DFT results

When a sheet of PtS2 in P-3m1 (1 layer) is calculated with GGA-PBE, the valence band maximum below the vacuum level is 6.31 eV.
We ran r²SCAN on a neutral V-on-Hf antisite in C15 HfV2 in Fd-3m (24-atom cell, V-rich) and found that its formation enthalpy is 0.49 eV.
We ran r²SCAN on a neutral Si-on-Ge antisite (site 3 of 5) in SiGe in Cm (30-atom cell, Ge-rich) (remark: doubtful: it includes the strain energy of another functional's geometry) and found that its formation enthalpy is 0.00 eV.
When Ge substituting for As (site 5 of 5) in Ga2Al4PAs5 in P3m1 (1 in 15) is calculated with SevenNet-l3i5 (machine-learned potential), the substitutional energy is 1.40 eV.
When a sheet of monoclinic InSe (1 layer) is calculated with PBE+D3, the harmonic average of the effective mass of holes over crystal directions is 0.668 m0.
When the (010) facet of beta-PtI2 (17.0 Å film) is calculated with HSE, the CBM depth below vacuum is 4.94 eV.
We ran r²SCAN on Nb2W2S7Se in Pm (remark: doubtful: it includes the strain energy of another functional's geometry) and found that its formation energy is -0.97 eV atom⁻¹.
We ran GGA-PBE on the (11-20) facet of AlScO3 in R-3 (10.0 Å film) and found that its calculated minimum direct band gap is 3.568 eV.
When the (010) facet of NbAlO4 in Pbcn (5.6 Å film) is calculated with r²SCAN, the valence band maximum below the vacuum level is 7.76 eV.
When the (010) facet of VTi2Zr3C6 in C2/m (9.6 Å film) is calculated with GGA-PBE, the E_vac − E_F is 3.17 eV.
We ran HSE06@PBE on the (001) facet of HT-clinoenstatite MgSiO3 (7.4 Å film) and found that its calculated electronic band gap is 4.86 eV. Experiment gives bulk MgSiO3 (enstatite, Pbca) a band gap of 8.8 eV (300 K, normal-incidence specular reflectance).
When a neutral Mg vacancy (site 1 of 2) in MgZn2O3 in R3 (24-atom cell) is calculated with GGA-PBEsol, the average outward displacement of the defect's nearest neighbors is 0.201 Å and the largest atomic shift in the host crystal is 0.220 Å.